formula	space group	system	functional	remark	result
orthorhombic Hf0.5Zr0.5O2 between TiN(111) electrodes with 5.6 more O per nm²	-	O atom (bonded to 3 Ti at 2.09 to 2.40 Å and 2 Zr at 2.21 to 2.28 Å; 1.4 Å outside the electrode's outer plane that the polarization points away from) in a stack	r2SCAN ΔSCF	atoms' shifts narrowly missed their lab check; one small model of the interface; the oxide has a head-to-head domain wall; the shift's zero is unsure by a few tenths of an eV	O 1s core-level shift (CLS) from the BE averaged over sites in orthorhombic Hf0.5Zr0.5O2 between 3 and 5.5 Å from the metal -0.46 eV
Si(OEt)4 adsorbed on Mo(110), with half a layer of O in threefold hollows (2×1)	-	coverage 0.89 per nm², reacted: split into SiC6H15O3 (on Mo and O) and C2H5O (on Mo), 1 Si-O bond opened	rev-vdW-DF2	not checked against measurements; other products may be lower	reactive adsorption energy E_ads vs. gas-phase adsorbate (more negative = stronger binding) -2.35 eV
gallium nitride (GaN)	-	Ni_{Ga}, net spin 3 μB at charge 0 and 2 μB at charge -1	HISS	such values missed their lab check	vertical photoluminescence energy for electron capture at charge 0 1.77 eV; E_abs for electron photoemission to the conduction band from q = -1 (vertical) 2.99 eV; vertical photoluminescence energy for hole capture at charge -1 1.06 eV; E_abs for hole photoemission to the valence band from q = 0 (vertical) 2.29 eV
indium arsenide (InAs)	-	Sn_{As}, charge -1	DFT (r2SCAN)	-	d_Sn–In (4 nearest In) 2.72 Å
MgO	Fm-3m	P on O's site, net spin 0 μB at charge +3 and 1 μB at charge +2	hybrid DFT (HSE06)	it has rearranged away from the named sites; a lower electronic state was found; one charge is never the lowest (negative U); the carrier changes its orbital on the way; one vibration describes it poorly; from an extrapolated curve; such barriers missed their lab check, and real ones can be far lower	classical electron capture barrier at charge +3 from the configuration coordinate diagram 0.26 eV
4H-silicon carbide	-	Ta_{i}, 4H polytype, charge -1	DFT (r2SCAN)	-	average partial charge from Bader analysis of 3 carbon atoms 2.2 Å away from the defect center -2.67 e; average partial charge from Bader analysis of 3 silicon atoms 2.3 Å away from the defect center 2.56 e; average partial charge from Bader analysis of 3 carbon atoms 2.4 Å away from the defect center -2.59 e; average partial charge from Bader analysis of 3 silicon atoms 2.4 Å away from the defect center 2.46 e; average partial charge from Bader analysis of 3 silicon atoms 3.7 Å away from the defect center 2.73 e; average partial charge from Bader analysis of 3 carbon atoms 3.7 Å away from the defect center -2.74 e
gas-phase reaction Co(iPr-amd)3 → Co(iPr-amd)2 + iPr-amd	-	iPr-amd: N,N'-diisopropylacetamidinato	a collision-limit estimate on ωB97M-V//PBE0-D3(BJ)	not checked against measurements; the functionals disagree widely	upper limit of log10 k∞ (k∞ in s⁻¹) at 200 °C 7.4; upper limit of log10 k∞ (k∞ in s⁻¹) at 300 °C 10.3; upper limit of log10 k∞ (k∞ in s⁻¹) at 400 °C 12.3
encounter complex for gas-phase conversion of MoF6 and AlI3 into MoF5I and AlFI2 by ligand exchange	-	singlet	ωB97M-V//ωB97X-D3(BJ)	not checked against measurements	298 K enthalpy referenced to the isolated reactants -33.8 kJ/mol
5-atom molybdenum cluster on the (111) surface of silver	-	lowest form found, unreacted with the surface	DFT-PBEsol	the same calculation in r2SCAN+rVV10 missed its lab check; rests on an intact structure that is metastable against reacting with the surface	energy per atom to break the cluster up completely into isolated adatoms on the surface 2.46 eV; reaction energy for cluster(N) → cluster(N−1) + isolated adatom, all adsorbed 2.83 eV; formation energy per atom relative to the bulk metal 2.42 eV; average energy per atom needed to remove all atoms of the cluster from the surface to vacuum as free atoms 4.70 eV; E_3 + E_2 − EN (adsorbed clusters, N the total number of atoms) 1.99 eV
reaction [SiF3–OB(OH)3]⁻(aq) + HF2⁻(aq) (Si–O cleavage, borosilicate glass cluster model)	-	3 further explicit waters, etchant at 1 mol/L, associative path	PBE0-D3(BJ)/SMD//B3LYP-D4	this method missed its lab check; the change with temperature is unreliable; continuum solvation is poor at so high a charge	common logarithm of the transition-state theory (TST) rate per bond per second in 1 molar etchant at 80 °C 5.5
zinc blende ZnO doped with 25% Sr on the cation sites	-	stress-free, one quasi-random Zn36Sr12O48 cell	DFT-PBEsol	the same calculation in HSE06 missed its lab check	computed electronic band gap (counting any defect levels) 1.22 eV
removal of one neutral oxygen atom from gaseous PbOCl⁻ to leave PbCl⁻	-	-	ωB97M-V//ωB97X-D3(BJ)	not checked against measurements	ΔE of dissociation at 0 K 4.41 eV